HfO2 layer on the (001) surface of silicon, added P atom (bonded to 2 Si at 2.20 to 2.21 Å with an angle of 104°; 0.4 Å into the Si from the interface) at a Si dangling bond (backed by two Si and one O) with P in place of the Si (charge -2; 0.4 Å into the Si from the interface) in a stack / HSE06 ΔSCF (remark: atoms' shifts narrowly missed their lab check; one small model of the interface; includes a wider rearrangement of the stack) / P 2p3/2 BE (vs. Si VBM, calibrated to one measured peak) 126.57 eV
SiH3Cl on Co/Si-terminated CoSi(100) with 13.7 preadsorbed Si atoms per nm², supercell area of 1.17 nm² / rev-vdW-DF2 / net charge of the adsorbed species by Bader analysis -0.06 e / ΔΦ_ads 0.06 eV / highest unscaled harmonic adsorbate frequency ω_max 2185 1/cm
reaction N2* → 2 N* on Si-terminated tetragonal WSi2(112) precovered with 14.5 Si per nm², supercell area of 1.24 nm² / RPBE//rev-vdW-DF2 (remark: not checked against measurements; the surface itself rearranges; the layer rearranges into a lower form than its reference; an adsorbed state may be short-lived; the search may have missed a lower arrangement of the layer) / energy change of the surface reaction, each species adsorbed on its own -2.40 eV
InAl3As4 (P-43m), Au on Al's site, an ordered alloy / DFT (r2SCAN) (remark: the spin is unsure) / number of unpaired electrons (q = -1) 1 / number of unpaired electrons (q = -2) 0.0 / Au local moment for q = -1 (PAW sphere) 0.18 μB
bare Al(111), Co atom (bonded to 4 C, and to 3 Al of the surface) of intact adsorbed CoCp(CO)2, coverage 0.91 per nm² / r2SCAN+rVV10 (remark: partly dissociated, with a bond stretched by over 18%) / length of the shortest cobalt–carbon bond 1.74 angstrom / d_max(Co–C) 2.33 angstrom / d_min(Co_ads–Al_surf) 2.42 angstrom / longest adsorbate–surface Co–Al bond 2.46 angstrom / perpendicular height above the outermost heavy atom of the adsorbate-free substrate 2.0 angstrom
interstitially incorporated Hf in amorphous Ni50Ta50, starting positions at the largest voids, after relaxation, mean over sites / RPBE on r2SCAN geometries (remark: the same calculation in r2SCAN missed its lab check; a learned potential made the glass; other atoms move most in some hops; single hops understate the barrier to diffusion) / lowest hopping barrier (single jump) 1.61 eV
V_N near the SiO2/GaN interface on the polar faces of GaN, 0.7 Å into GaN from interface 2, N-polarity (000-1) face of GaN touching SiO2, 3 bonds to Ga and 1 to Si / TASK (remark: one site in one model; shallow levels aren't counted; the defect moves or rebonds away from this site; includes a wider rearrangement of the stack) / equilibrium charge state with EF = E_VBM of GaN 3 e / stable charge state at the CBM of GaN 1 e
fluorinated hexagonal La2O3(0001), with 15.0 F per nm², band of the La-F stretch of F bonded to three La (mixed with the symmetric La-F stretch of F bonded to two La; antisymmetric La-F stretch of F bonded to three La; one mode per cell), 1.2 nm² surface cell / r2SCAN+rVV10 (remark: not checked against measurements; one of several forms of this termination; less sure, as it couples to atoms that were held) / infrared band strength per cell for out-of-plane polarisation 33 km/mol